Simulation summary

crystal & space group & functional & result \\
\hline
Cs$_2$NiCrS$_4$ (cesium nickel chromium sulfide) & Fddd & r2SCAN+rVV10 & effective density of states at the valence band edge at 300 K 2.4e+20 per cm³; splitting between the top valence band and the next same-spin band 0.00 eV; absolute VBM↑–VBM↓ separation 0.14 eV \\
Co-Ga compound CoGa$_3$ & Cmcm & r²SCAN & Néel temperature T$_N$ 191 K; magnetic ordering temperature in the mean-field approximation 281 K; θ$_{CW}$ 115 K; magnon energy bandwidth 432 meV; max. magnon speed 69 km s⁻¹; smallest spin wave velocity 39 km s⁻¹ \\
P$_4$S$_{10}$ & P$\bar{1}$ & r2SCAN+rVV10 shifted to the HSE06 gap & threshold energy for direct absorption of 1 per micrometer 3.48 eV; calculated excess of the optical onset over the energy gap 0.13 eV; threshold energy for direct absorption of 10 per micrometer 3.69 eV; absorption coefficient at 589 nm from direct transitions 0.00 per μm; ideal solar cell efficiency for a 0.5 μm thick absorber with direct absorption only 1.4 % \\
CaAgZnGe$_2$ (calcium silver zinc germanide) & I$\bar{4}$m2 & r²SCAN & interband part of Im ε(ω) at a photon energy of 0.5 eV 8.9; interband part of Im ε(ω) at a photon energy of 0.75 eV 8.9; interband part of Im ε(ω) at a photon energy of 1 eV 9.0; interband part of Im ε(ω) at a photon energy of 1.25 eV 13; interband part of Im ε(ω) at a photon energy of 1.5 eV 24; interband part of Im ε(ω) at a photon energy of 2 eV 16 \\
Hf-Co-Ni compound HfCoNi$_2$ & P4/mmm & r²SCAN & product of resistivity and electron mean free path along the least favourable axis 24.5 ×10⁻¹⁶ Ω m²; current spin polarization -12 % \\
Cs$_4$Np$_3$O$_{10}$ (cesium neptunium oxide) & I4/mmm & HSE06 & calculated smallest direct gap 1.45 eV \\
Cr-Pd-Zn compound Cr$_2$Pd$_9$Zn & P4/mmm & r²SCAN & electric field gradient (EFG) V$_{zz}$ at chromium nuclei 0.38 ×10²¹ V/m²; asymmetry parameter of the electric field gradient at Cr 0.00; magnitude of e²qQ/h at the Cr site 1.38 MHz; highest nuclear quadrupole resonance frequency of chromium 0.692 MHz; electric field gradient (EFG) V$_{zz}$ at zinc nuclei 0.16 ×10²¹ V/m²; asymmetry parameter of the electric field gradient at Zn 0.00 \\
La$_4$GaSbO & Cmcm & r2SCAN+rVV10 & La–O nearest-neighbor distance 2.36 Å; La–Ga nearest-neighbor distance 3.14 Å; La–Sb nearest-neighbor distance 3.34 Å \\